Computed values

With r2SCAN + one-dimensional multiphonon theory with HSE06 coupling, we obtain for the C interstitial (Cᵢ) in monoclinic HfO₂ (space group P2₁/c) (overall spin moment 1 μB when the defect charge is +3, 0 μB when it is +2, metastable arrangement when it is +3) (remark: one charge is never the lowest (negative U); the host also self-traps holes; the repulsion is overstated; such values missed their lab check badly, and real capture can be far faster) a direct multiphonon capture cross-section at 300 K (hole capture at charge +2) of 7.6e-23 cm².